As3PSe6 (space group Pm), cell parameters taken from As3PTe6
functional: rVV10
calculated direct band gap: 0.189 eV